First-principles data

BaO4IBr (Aea2, #41) | SOGGA (remark: doubtful: it includes the strain energy of another functional's geometry) | energy of mixing ΔE_mix (reference states: BaO4Br2 and BaO4I2, both in space group Ccce) 1.571 meV/atom
Ba2O8I3Br (C2, #5) | HSE (remark: doubtful: it includes the strain energy of another functional's geometry) | energy of mixing ΔE_mix (reference states: BaO4Br2 and BaO4I2, both in space group Ccce) 0.077 meV/atom